First-principles data

We ran vdW-DF-C09 on ordered Ga0.5Al0.5P0.5Sb0.5 (space group R3m, no. 160) and found that its calculated width of the largest electronic gap close to EF is 0.414 eV and its calculated highest occupied to lowest unoccupied eigenvalue gap is 0.414 eV.
We ran PBE on a (001)-oriented surface of RbF (rubidium fluoride) (space group Fm-3m, no. 225) (5.5 Å film) and found that its surface energy per unit area is 0.15 J/m2.
We ran LDA on hexagonal sodium bismuthide(0001) (space group P63/mmc, no. 194) (4.8 Å film) and found that its surface energy per unit area is 0.37 J/m2.
We ran PBEsol on the (11-20) surface of SnGeSTe (space group R3m) (6.2 Å film) and found that its surface energy per unit area is 0.42 J/m2.